otherwise clean silicon (001) surface with (2×1) terraces separated by rebonded SB steps, reaction PH2* → PH* + H* (decomposition of an adsorbed fragment; the group's H moves to a surface Si atom that is three or more bonds from its site, and its P atom bonds to a surface Si atom that is bonded to its site) at two neighbouring rebonded atoms at a step's foot (Si-PH2 and Si-H), 4.73 nm² supercell
functional: HSE06-D3(BJ)//r2SCAN+rVV10
remark: r2SCAN+rVV10 missed its lab check on barriers; a bare dimer is flat rather than buckled in some state; a spin crossing wasn't calculated; the steps were kept buckled, though a level form with spins is lower in some methods
forward activation energy: 1.33 eV
backward reaction barrier: 1.98 eV

a-SiO2 with an areal fluorine density of 4.1×10¹⁴ cm⁻², etch step (*O)SiF3 + CF3(g) → *O• + SiF3(CF3)(g) (CF3• breaking the last Si-O back bond, from the Si side; once the site has reacted with 2 HF), one Si at the site coordinated before the step to F at 1.56, 1.57 and 1.57 Å and O at 1.60 Å, 1.45 nm² simulation cell
functional: HSE06-D3(BJ)//r2SCAN+rVV10 with a CCSD(T) cluster correction
remark: this method missed its lab check on barriers; a lower path may exist; one patch of a glass that a learned potential made; one site of one small amorphous model; semilocal DFT tends to lower or remove radicals' barriers; the surface is metastable, as it has a lower form
activation energy from the adsorbed state: 3.64 eV
ETS − E_separated reactants: 3.51 eV

Cl/NH-terminated β-Si3N4(0001) (6.0 Cl/nm², 6.0 NH/nm²), etch step (*N)SiCl3 + HCl(g) + H2O(g) → *NH + H2O(g) + SiCl4(g) (HCl breaking the last Si-N back bond, with H2O as the proton's relay; once the site has reacted with 2 HCl), cell area 1.50 nm²
functional: RPBE//r2SCAN+rVV10
remark: r2SCAN+rVV10 missed its lab check on barriers; includes the strain of a crowded layer
activation energy from the adsorbed state: 2.04 eV
energy of the transition state with respect to the infinitely separated reactants: 2.07 eV
reverse barrier from the adsorbed products: 3.97 eV
overall activation barrier including desorption (largest uphill energy difference from any state to a later one): 2.07 eV

otherwise clean Ge(001)-2×1, strained by −3.0% in its plane, reaction SiH2Cl* → SiH2* + Cl* (decomposition of an adsorbed fragment; the group's Cl moves to a surface Ge atom that is three or more bonds from its site, and its Si atom bonds to a surface Ge atom that is two bonds from its site) at the two atoms of one dimer (Ge-SiH2Cl and Ge-Cl), 2.41 nm² cell
functional: r2SCAN+rVV10
remark: this method missed its lab check on barriers; a higher saddle may lie on the way; a state with two lone dangling bonds may have a lower, spin-polarized form; other bonds change too; the reference surface relaxed to a lower form
forward activation energy: 1.20 eV
backward reaction barrier: 0.70 eV

hydroxylated m-HfO2(-111) with 2.3 terminal and 2.3 bridging OH per nm², reaction O-TiCl3* + H2O → O-TiCl2(OH)* + HCl (co-reactant's ligand exchange; following O-H* + TiCl4 → O-TiCl3* + HCl; the grafted Ti is bonded to two O of the surface), cell area 1.31 nm²
functional: r2SCAN+rVV10
remark: this method missed its lab check on barriers; a higher saddle may lie on the way; the barrier may be largely the molecule's release from another site; the products lie above the transition state; the saddle covers only part of the step
activation energy from the adsorbed state: 1.39 eV
barrier height measured from the separated reactants: -0.13 eV

Si0.5Ge0.5(100) 2×1 with a single F bonded to each dimer atom, etch step (*Ge)GeF3 → *GeF + GeF2(g) (GeF2 leaving; once the site has reacted with 2 F2), 1.22 nm² supercell
functional: ωB97M-V//r2SCAN+rVV10
remark: r2SCAN+rVV10 missed its lab check on barriers; one random arrangement of the alloy; other bonds change too
barrier height: 1.30 eV
activation energy of the reverse reaction, measured from an intermediate: 1.12 eV
maximum energy climb along the path through desorption, from any state to a later one: 1.35 eV

otherwise clean (110)-oriented GaSb surface, reaction H2(g) + CH3* → H* + CH4(g) (exchange with a surface group; the molecule's H atom bonds to the surface group's C atom, and the rest of the molecule stays on the surface) at a surface Ga atom, H* on an Sb next to the site, 1.58 nm² cell
functional: ωB97M-V//r2SCAN+rVV10
remark: not checked against measurements
activation energy from the adsorbed state: 1.83 eV
ETS − E(separated reactants): 1.71 eV
reverse barrier from the adsorbed products: 1.98 eV
overall barrier height, largest energy difference between any state and a later, higher one, counting desorption: 1.83 eV

hydroxylated α-Al2O3(0001) (15.3 bridging OH nm⁻²), reaction O-H* + O-In(OH)2* → (O)2In(OH)* + H2O (condensation; following O-H* + InMe3 → O-InMe2* + CH4 and then O-InMe2* + H2O → O-InMe(OH)* + CH4 and then O-InMe(OH)* + H2O → O-In(OH)2* + CH4; the grafted In is bonded to one O and two OH of the surface), cell area 1.37 nm²
functional: r2SCAN+rVV10
remark: not checked against measurements
activation energy Ea: 0.75 eV
reverse barrier from the adsorbed products: 0.11 eV
largest energy rise from any state to any later state along the reaction coordinate, including product desorption: 1.43 eV

4H-SiC(0001) with a monolayer of H (one on each outermost Si atom), etch step (*C)3Si• + SF4(g) → (*C)3SiF + SF3(g) (the dangling bond taking F from SF4), cell area 0.98 nm²
functional: r2SCAN+rVV10
remark: this method missed its lab check on barriers; on the hexagonally stacked one of this polytype's two terraces; semilocal DFT tends to lower or remove radicals' barriers
activation energy from the adsorbed state: 0.51 eV
energy of the transition state with respect to the infinitely separated reactants: 0.16 eV
reverse barrier from the adsorbed products: 2.96 eV
overall activation barrier including desorption (largest uphill energy difference from any state to a later one): 0.51 eV

N-adatom 2×2 surface of GaN(0001), covered with H, reaction SiH2Cl2(g) + H* → SiH2Cl* + HCl(g) (exchange with a surface group; the molecule's Cl atom bonds to the surface group's H atom, and the rest of the molecule stays on the surface) at a surface N adatom, 1.05 nm² supercell
functional: RPBE//r2SCAN+rVV10
remark: not checked against measurements; a higher saddle may lie on the way; the saddle covers only a later part of the step; the saddle may be that of another motion
activation barrier relative to the start of the reaction pathway: 2.14 eV
ETS − E(separated reactants): 0.59 eV
overall barrier height, largest energy difference between any state and a later, higher one, counting desorption: 2.14 eV

hydroxylated β-Ga2O3(010) surface (5.8 terminal OH nm⁻², 5.8 bridging OH nm⁻²), reaction OH* + H2O2 → OOH* + H2O (surface group's replacement), 1.37 nm² supercell
functional: r2SCAN+rVV10
remark: not checked against measurements
activation energy from the adsorbed state: 0.40 eV
ETS − E(separated reactants): -0.69 eV
reverse barrier from the adsorbed products: 0.27 eV

bare C-type (bixbyite) Y2O3(111), etch step *YCl + HCl(g) → *YCl-Cl + H (on 1 O) (HCl splitting its H-Cl bond; once the site has reacted with 1 HCl), cell area 1.94 nm²
functional: r2SCAN+rVV10
remark: not checked against measurements; no saddle was found; the barrier from the intact adsorbed state is unknown
Ea from the start of the path: 0.00 eV

amorphous InGaZnO4, reaction Ga-O + H2O → Ga-OH + H-O of one molecule with one Ga-O bond, at one 1.87 Å bond picked as typical, with the attacked Ga bonded to 5 O, and the leaving O to 1 Ga, 2 Zn and 1 In at angles of 103°, 106° and 131° to the bond
functional: r2SCAN on r2SCAN+rVV10 geometries
remark: barely checked against measurements; a learned potential made the glass; other bonds change too; probably about 0.2 eV too low, to judge by coupled cluster on molecules; the search is unsure in glasses with a metal; includes the molecule's move from another atom, where it may react more easily; the attacked bond doesn't fully break
transition-state energy above the molecule's lowest state beside the bond: 1.19 eV

TiN(111) surface with every next-layer N site occupied by NH, reaction N-TiBr3* + NH3 → N-TiBr2(NH2)* + HBr (co-reactant's ligand exchange; following N-H* + TiBr4 → N-TiBr3* + HBr; the grafted Ti is bonded to one N and two NH of the surface), 0.93 nm² supercell
functional: r2SCAN+rVV10
remark: this method missed its lab check on barriers; a higher saddle may lie on the way; a lower path may exist
activation energy from the adsorbed state: 1.73 eV
ETS − E(separated reactants): 1.03 eV
reverse barrier from the adsorbed products: 0.09 eV
overall barrier height, largest energy difference between any state and a later, higher one, counting desorption: 1.93 eV

fluorinated monoclinic ZrO2(-111), with 18.0 F per nm², ligand transfer F* + SOCl2 → Cl* + SOFCl, which hands Cl to a top Zr atom (originally bonded to 5 F and 3 O), 1.33 nm² cell
functional: ωB97M-V//r2SCAN+rVV10
remark: r2SCAN+rVV10 missed its lab check on barriers; a lower path may exist; the barrier may be largely the molecule's release from another site; the products lie above the transition state; the saddle covers only part of the step; the saddle may be that of another motion; the starting site has a lower form; the surface is metastable, as it has a lower form
activation energy from the adsorbed state: 0.93 eV
ETS − E_separated reactants: 0.07 eV

otherwise H-covered Ge(001)-2×1, reaction AsH3(g) → AsH2* + H* (dissociative adsorption; AsH2 goes to the Ge atom and H to the Sn atom) at the two atoms of one dimer (bare Ge and bare Sn), 2.56 nm² cell
functional: HSE06-D3(BJ)//r2SCAN+rVV10 with a ωB97M-V cluster correction
remark: r2SCAN+rVV10 missed its lab check on barriers; a lower path may exist
activation energy from the adsorbed state: 1.17 eV
ETS − E(separated reactants): 0.30 eV
backward reaction barrier: 1.98 eV

clean GaAs(001) with the c(4×4)β reconstruction, reaction Te(C2H5)2(g) → TeC2H5* + C2H5* (dissociative adsorption) at the two atoms of one dimer (bare As and bare As), the block's central dimer, A_cell = 1.28 nm²
functional: r2SCAN+rVV10
remark: this method missed its lab check on barriers
activation energy from the adsorbed state: 1.85 eV
ETS − E(separated reactants): 1.16 eV
backward reaction barrier: 1.35 eV
effective energy barrier (largest climb from any state to any later state on the path): 1.85 eV